formula & space group & case & theory & remark & result \\
\hline
AgC$_{4}$N$_{3}$ (silver tricyanomethanide) & Ima2 & As incorporated on the C sublattice (site 3 of 3), on 1 of 32 sublattice sites & rVV10 & doubtful: the cell isn't fully relaxed & calculated max. energy gap near E$_{F}$ 1.479 eV; calculated HOMO-LUMO gap 0.260 eV \\
rock-salt scandium monoselenide & Fm$\bar{3}$m & (110) facet, 3.8 Å thick layer & HISS & - & workfunction 3.04 eV \\
magnetite (iron(II,III) oxide) & Fd$\bar{3}$m & Si incorporated on the O sublattice, Si doping level: 6.25% & r2SCAN & doubtful: the run may have ended in a false, metastable or unconverged electronic or spin state & D(E) averaged from about 0.4 eV below to about 0.4 eV above E$_{F}$ 0.512 states/eV per atom; spin polarization P close to the Fermi level -73.71 %; total magnetic moment per cell 52 μ_B; largest atomic spin magnetic moment 3.934 μ_B \\
YRuSi & P4/nmm & (100) facet, 10.4 Å thick layer & r2SCAN+SOC & - & D(E) averaged from about 0.2 eV below to about 0.2 eV above E$_{F}$ 0.815 states/eV per atom \\
MnCo3 & I4/mmm & - & MACE-MPA-0 (machine-learned potential) & - & C$_{44}$ 121.6 GPa; Poisson's ratio (Hill) 0.268; polycrystalline P-wave velocity 5.299 km/s; S-wave velocity of the polycrystalline material 2.985 km/s; θ$_{D}$ from elastic constants 441.5 K \\
Zr5TiZn6 & Cmmm & neutral Zr vacancy (site 3 of 3), 36-atom cell & r2SCAN+rVV10 & - & D(E) averaged from about 0.4 eV below to about 0.4 eV above E$_{F}$ 0.676 states/eV per atom \\
Hf$_{3}$ZrRu$_{4}$ & Pmmm & - & r2SCAN+D3(BJ) & - & D(E) averaged from about 0.4 eV below to about 0.4 eV above E$_{F}$ 0.247 states/eV per atom \\
Mg$_{4}$Au$_{3}$Ga & P4/mmm & neutral missing Ga atom, 32 atoms per supercell & HSE06 & - & D(E) averaged from about 0.4 eV below to about 0.4 eV above E$_{F}$ 0.234 states/eV per atom \\
Ni$_{4}$Al & Imma & - & PBEsol & - & lowest Γ-point phonon frequency excluding acoustic modes (imaginary reported as negative) -39.89 cm⁻¹ \\
Bi$_{4}$Sb$_{2}$Se$_{9}$ & P$\bar{1}$ & - & HSE06+D3 & - & mass density 6.929 g/cm³; average nearest-neighbor distance ⟨d$_{NN}$⟩ 2.805 Å; lattice parameter a 7.097 Å; lattice constant b 7.100 Å; lattice parameter c 10.11 Å; average nearest-neighbor distance around Bi (CN = 6) 2.946 Å \\
hcp nickel & P6$_{3}$/mmc & Au at a substitutional site, on 1 of 36 sublattice sites & r2SCAN & doubtful & total magnetic moment per cell 23.47 μ_B \\
VPd$_{5}$Cu$_{4}$ & P4/mmm & - & PBEsol & - & C$_{44}$ 111.8 GPa; largest atomic spin magnetic moment 1.144 μ_B \\